Computed values

1. hexagonal Zr10In3Bi3 (space group P-62m, no. 189): r2SCAN heat of formation -0.43 eV per atom
2. monoclinic TlThF5 (space group P2_1/c, no. 14): HSE06 theoretical band gap Eg 5.75 eV
3. Sr4CaSi3 (space group I4/mcm): G0W0 from r2SCAN hot-electron lifetime at 2 eV (G0W0) 9.3 fs, G0W0 electron inelastic scattering length at 2 eV 1.8 nm, G0W0 electron inelastic scattering length at 5 eV 0.4 nm, G0W0 quasiparticle lifetime of holes 2 eV below the Fermi level 3.0 fs, inelastic mean free path (IMFP) of 2 eV holes from G₀W₀ 0.8 nm
4. Ag2HgSiS4 (space group Pna21), (011) surface: r2SCAN (remark: perhaps lowered by a distortion) surface energy σ 0.30 J/m²
5. cubic Sc3SbTe3 (space group Pm-3m, no. 221): r2SCAN elastic shear modulus 36 GPa, Young modulus 90 GPa
6. orthorhombic Mg3WN4 (space group Pmn2_1, no. 31): r2SCAN phononic thermal conductivity κph parallel to the crystallographic a axis at 300 K from the BTE at the r2SCAN level 38.72 W m⁻¹ K⁻¹, κL along b at 300 K (r2SCAN, phonon BTE) 31.64 W m⁻¹ K⁻¹, κph ∥ c (300 K, BTE, r2SCAN) 41.79 W m⁻¹ K⁻¹, thermal-conductivity-weighted median phonon mean free path at 300 K from r2SCAN BTE calculations 207.7 nm, mean κ_lat at 300 K with no phonon–isotope scattering (r2SCAN phonon BTE) 38.78 W m⁻¹ K⁻¹, r2SCAN BTE 4ph share of heat-carrying phonon scattering at T = 300 K 2.0 %
7. chalcopyrite CuGaTe2 (space group I-42d, no. 122): r2SCAN with the gap of HSE06, with independent particles film extinction coefficient at 532 nm 1.31, n_film(532 nm) 4.22
8. hexagonal Nb2AuAl3 (space group P6_3/mmc, no. 194): r2SCAN rms Fermi velocity 3.82 10⁵ m/s, unscreened plasma frequency along a 1.95 eV, plasma frequency along the b axis 1.95 eV, Drude plasma frequency for E ∥ c 3.44 eV